Within HSE06-D3(BJ)//r2SCAN+rVV10 with a CCSD(T) cluster correction, the etch step (*CH2)Si(CH3)3 + H2O(g) → *CH3 + Si(CH3)3(OH)(g) (H2O breaking the last Si-C back bond) on α-cristobalite SiO2 cut along the (101) plane and hydroxylated to 4.9 Q³ Si–OH groups per nm² (cell area 1.63 nm²) (remark: not checked against measurements) is found to have an adsorption energy E_ads before reaction (negative = exothermic) of -0.62 eV, an overall reaction energy (isolated reactants to isolated products) of -0.69 eV, a ΔE_rxn from isolated reactants to adsorbed products (before desorption) of -1.34 eV and a desorption energy E_des of the volatile product of 0.66 eV.
The reaction CBr4(g) → CBr3* + Br* (dissociative adsorption; CBr3 goes to the P atom and Br to the In atom) at two bonded surface atoms (bare In and bare P) on clean InP(110) surface (1.47 nm² supercell) was studied in rev-vdW-DF2//r2SCAN+rVV10 (remark: not checked against measurements), where its E_ads before reaction (negative = bound) equals -0.66 eV and its energy of the product relative to the separated reactants equals -2.42 eV.
The reaction Si-H* + Al(acac)3 → Si-Al(acac)2* + Hacac (ligand exchange on a hydrogen-ended surface) on Si(100)-2×1 fully terminated by H–Si–Si–H dimers (cell area 1.18 nm²) was studied in RPBE//r2SCAN+rVV10 (remark: not checked against measurements), where its adsorption energy E_ads of the reactant (negative = exothermic) equals 0.63 eV, its overall reaction energy ΔE (isolated reactants → isolated products) equals 1.82 eV and its E(adsorbed products before desorption) − E(separated reactants) equals 3.18 eV.
The etch step HF(g) → F (on 2 Ni) + H (on 2 Ni) (HF breaking its H-F bond) on pristine Ni(100) surface (0.96 nm² supercell) was studied in RPBE//r2SCAN+rVV10 (remark: not checked against measurements), where its E_ads before reaction (negative = bound) equals 0.23 eV and its E(product) − E(separated reactants) equals -0.39 eV.
Within rev-vdW-DF2//r2SCAN+rVV10, the reaction O-H* + In(NMe2)3 → O-In(NMe2)2* + HNMe2 (first ligand exchange) on α-Al2O3(0001) bearing 15.3 bridging OH per nm² (hydroxylated) (cell area 1.37 nm²) (remark: not checked against measurements) is found to have an adsorption energy E_ads of the reactant (negative = exothermic) of -2.25 eV, an overall reaction energy ΔE (isolated reactants → isolated products) of -1.49 eV, an E_rxn at the preferred site among those considered (non-interacting reactants to non-interacting products) of -1.61 eV, an E(adsorbed products before desorption) − E(separated reactants) of -2.40 eV and an E_des of the gas-phase product of 0.91 eV.
Within HSE06-D3(BJ)//r2SCAN+rVV10, the reaction Ga(CH3)3(g) + H* → Ga(CH3)2* + CH4(g) (exchange with a surface group; the molecule's C atom bonds to the surface group's H atom, and the rest of the molecule stays on the surface) at a surface N adatom on N-adatom 2×2 surface of InN(0001), covered with H (1.30 nm² supercell) (remark: not checked against measurements) is found to have an E_ads before reaction (negative = bound) of -0.94 eV, a reaction energy ΔE, separated reactants → separated products of -0.98 eV, an energy of reaction from isolated reactants to adsorbed products, before any product desorbs of -1.26 eV and a desorption energy of the gas-phase product of 0.28 eV.
Within ωB97M-V//r2SCAN+rVV10, the reaction In(CH3)3(g) → In(CH3)2* + CH3* (dissociative adsorption; In(CH3)2 goes to the N atom and CH3 to the Al atom) at two top atoms that face each other across a trough (bare Al and bare N) on clean AlN(10-10) surface (1.23 nm² supercell) (remark: not checked against measurements) is found to have an E_ads before reaction (negative = bound) of -2.37 eV and an energy of the product relative to the separated reactants of -2.60 eV.
Within RPBE//r2SCAN+rVV10, the reaction NH3 → NH2* + H* (dissociative adsorption) on RuO2(110) surface without adsorbates (1.18 nm² supercell) (remark: not checked against measurements; its electronic state is in doubt; r2SCAN+rVV10's magnetism here may be an artefact) is found to have an E_ads before reaction (negative = bound) of -1.17 eV and an energy of the product relative to the separated reactants of -0.58 eV.